First-principles data

When orthorhombic Ta₂AsP (space group #44) ((1+1) SL) is calculated with PBEsol, the ΔE_f is -0.80 eV/atom.
When MgZnPd6Cu4 (space group P-3m1) (1 + 1 superlattice) is calculated with HSE06, the calculated bandgap energy is 0.00 eV.
When Ru2Pt3 (space group R-3m) is calculated with SevenNet-0 (machine-learned potential), the cell volume per atom is 15.1 Å³/atom.
When tetragonal NiPtPdTa (space group #129) ((1+1) SL) is calculated with r²SCAN+rVV10, the density of electronic states g(E) within roughly 0.4 eV on either side of the Fermi level is 0.444 states/eV per atom.